When RbAuF6 (R-3) is calculated with r²SCAN, the centre of the most intense infrared absorption band is 623 cm^-1, the integrated intensity of the strongest infrared absorption band is 487 km/mol, the ΣI_IR is 884 km/mol and the maximum polar LO phonon wavenumber is 658 cm^-1.
We ran r2SCAN+rVV10 and r2SCAN on plumbous oxide (Aem2) and found that its centre of the most intense infrared absorption band is 33 cm^-1, its integrated intensity of the strongest infrared absorption band is 799 km/mol, its ΣI_IR is 1905 km/mol and its maximum polar LO phonon wavenumber is 533 cm^-1.
When DyAl3(BO3)4 (R32) is calculated with r²SCAN, the centre of the most intense infrared absorption band is 1261 cm^-1, the integrated intensity of the strongest infrared absorption band is 5066 km/mol, the ΣI_IR is 17805 km/mol and the maximum polar LO phonon wavenumber is 1468 cm^-1.
We ran r²SCAN on Ag1 B3 Ba1 S6 (Cc) and found that its centre of the most intense infrared absorption band is 873 cm^-1, its integrated intensity of the strongest infrared absorption band is 1117 km/mol, its ΣI_IR is 4634 km/mol and its maximum polar LO phonon wavenumber is 952 cm^-1.
We ran r²SCAN on S1 Se1 Zn2 (P-4m2) and found that its centre of the most intense infrared absorption band is 280 cm^-1, its integrated intensity of the strongest infrared absorption band is 337 km/mol, its ΣI_IR is 921 km/mol and its maximum polar LO phonon wavenumber is 321 cm^-1.
When Ag2Bi2O2SeS (P4mm) is calculated with r²SCAN, the centre of the most intense infrared absorption band is 249 cm^-1, the integrated intensity of the strongest infrared absorption band is 2767 km/mol, the ΣI_IR is 8272 km/mol and the maximum polar LO phonon wavenumber is 494 cm^-1.
When Cs2MnBr4 (Pnma) is calculated with r2SCAN+U+rVV10 and HSE06, the centre of the most intense infrared absorption band is 235 cm^-1, the integrated intensity of the strongest infrared absorption band is 96.4 km/mol, the ΣI_IR is 441 km/mol and the maximum polar LO phonon wavenumber is 254 cm^-1.
We ran r²SCAN on Ti2Pt2AlSb (I-42d) and found that its centre of the most intense infrared absorption band is 214 cm^-1, its integrated intensity of the strongest infrared absorption band is 781 km/mol, its ΣI_IR is 1860 km/mol and its maximum polar LO phonon wavenumber is 338 cm^-1.